Computed values

crystal; case; functional; remark; result
decomposition of surface-bound MoO(CH2CHCH2) to surface-bound Mo(CH2CHCH2) and oxygen adatom on Mo(321); -; harmonic transition-state theory on rev-vdW-DF2; this method missed its lab check on barriers; "log10 of the rate constant of the forward reaction in s⁻¹ at 200 °C 8.2; log10 of the rate constant of the forward reaction in s⁻¹ at 300 °C 9.0; log10 of the rate constant of the forward reaction in s⁻¹ at 400 °C 9.6; log10 of the reverse rate constant in s⁻¹ at 300 °C, per site at unit coverages 7.6"
the reaction HCOOH* → HCO* + OH* on Ru(0001) precovered with 9.8 CO per nm²; 1.02 nm² cell; harmonic transition-state theory on rev-vdW-DF2; "this method missed its lab check on clean surfaces' barriers; the barrier may be too high, as the path starts above the reactants' lowest state"; "log10 of the rate constant of the forward reaction in s⁻¹ at 200 °C 1.2; log10 of the rate constant of the forward reaction in s⁻¹ at 300 °C 3.0; log10 of the rate constant of the forward reaction in s⁻¹ at 400 °C 4.4; log10 of the reverse rate constant in s⁻¹ at 300 °C, per site at unit coverages 2.9"
cyclo[C(C)CHCHCHCH](ads) + O(ads) → cyclo[C(C)CCHCHCH](ads) + OH(ads) on Rh(111); -; harmonic transition-state theory on rev-vdW-DF2; this method missed its lab check on barriers; "common logarithm of the rate constant of the forward reaction in s⁻¹ per site, at 200 °C and unit coverages -3.6; common logarithm of the rate constant of the forward reaction in s⁻¹ per site, at 300 °C and unit coverages -0.7; common logarithm of the rate constant of the forward reaction in s⁻¹ per site, at 400 °C and unit coverages 1.5; log10 of the reverse rate constant in s⁻¹ at 300 °C, per site at unit coverages 6.0"
*CH2CCH2 + *O → *CH2CCH + *OH on Ir(211); -; harmonic transition-state theory on r2SCAN+rVV10//rev-vdW-DF2; the same calculation in rev-vdW-DF2 missed its lab check on barriers; "common logarithm of the rate constant of the forward reaction in s⁻¹ per site, at 200 °C and unit coverages -4.6; common logarithm of the rate constant of the forward reaction in s⁻¹ per site, at 300 °C and unit coverages -1.4; common logarithm of the rate constant of the forward reaction in s⁻¹ per site, at 400 °C and unit coverages 0.9; log10 of the reverse rate constant in s⁻¹ at 300 °C, per site at unit coverages -4.7"